Simulation summary

At the hybrid DFT (HSE06) level, Ir(Pb) in tetragonal PTO shows a distance from the Ir atom to its nearest neighbour, O (charge +3) of 1.90 Å, a displacement of the Ir atom from the lattice site (charge +3) of 0.60 Å, a distance from the Ir atom to its nearest neighbour, O (charge +2) of 1.88 Å, a displacement of the Ir atom from the lattice site (charge +2) of 1.23 Å, a distance from the Ir atom to its nearest neighbour, O (charge +1) of 1.95 Å and a displacement of the Ir atom from the lattice site (charge +1) of 1.21 Å.
According to DD-RSH-CAM, Ir(Ti) in PZT 50/50 in R3m has a distance from the Ir atom to its nearest neighbour, O (charge +5) of 1.83 Å, a displacement of the Ir atom from the lattice site (charge +5) of 0.18 Å, a distance from the Ir atom to its nearest neighbour, O (charge +3) of 1.84 Å, a displacement of the Ir atom from the lattice site (charge +3) of 0.20 Å, a distance from the Ir atom to its nearest neighbour, O (charge +2) of 1.85 Å and a displacement of the Ir atom from the lattice site (charge +2) of 0.16 Å.
At the DD-RSH-CAM level, Ir(Nb) in ferroelectric lithium niobate in R3c shows a distance from the Ir atom to its nearest neighbour, O (charge -3) of 2.02 Å and a displacement of the Ir atom from the lattice site (charge -3) of 0.18 Å.